Task: estimate the transition-state theory on r²SCAN+rVV10 result for the reaction [CH3S]* + Mo(CO)6 → [CH3S]Mo(CO)5* + CO at a full inhibitor layer of methanethiol (bound by MeSH → CH3S* + ½ H2; 8.1 per nm²) on W(110) (clean surface) (1.48 nm² cell, gas at 10 Pa) (remark: not checked against measurements; a higher saddle may lie on the way; a product has no bond to the surface, and might desorb; from a constrained structure, not a true saddle; with estimated vibrations).
Answer: log₁₀ of the net reaction rate per surface site (s⁻¹) at 150 °C, side reactions ignored -32.3, log₁₀ of the net reaction rate per surface site (s⁻¹) at 250 °C, side reactions ignored -26.7 and log₁₀ of the net reaction rate per surface site (s⁻¹) at 350 °C, side reactions ignored -22.8

Q: What does HSE06 on r²SCAN geometries give for an O atom (bonded to 1 Ga and 3 Zn; 3.55 Å from the defect) at an O vacancy (charge 0; the missing O was bonded to 1 Ga and 3 Zn; nearest metals Zn at 1.5 Å, Ga at 1.7 Å, Zn at 1.8 Å, Zn at 2.5 Å and Ga at 3.3 Å) in amorphous Ga-Zn oxide (Ga:Zn = 1:1) (remark: such values missed their lab check; a learned potential made the glass; the sign means little, as η is near 1)?
A: The NQCC C_Q for ¹⁷O is -1.84 MHz.

Q: What does r²SCAN+rVV10 give for a C atom (bonded to 2 H and 2 C; one of 2 alike) of intact adsorbed BuNH2 on non-crystalline Al₂O₃ carrying 7.2 OH per nm² of surface (coverage 0.90 per nm²) (remark: one small patch, and a learned potential made the glass; the surface is metastable, as it has a lower form)?
A: The shortest C–H bond is 1.09 angstrom, the longest C-H bond distance is 1.10 angstrom, the min. C-C bond distance is 1.52 angstrom, the length of the longest carbon–carbon bond is 1.53 angstrom and the height h above the top non-H atom of the adsorbate-free slab is 0.7 angstrom.

Task: estimate the BEEF-vdW on rev-vdW-DF2 geometries result for an ordered monolayer of the amine C12H27N (R-NH2 → RNH2*, R = dodecyl) on bare Mo(110) (4.09 molecules per nm², 2 per cell) (remark: this kind of calculation missed its lab check; such changes were mostly too negative).
Answer: change in work function after coating (Δφ) -2.41 eV